K2RbSe4Ta [I-42m] by r²SCAN+D3(BJ)-ATM => hole mass (harmonic mean over directions) 1.317 m_e, highest zone-centre vibration of the computed cell 275.2 cm⁻¹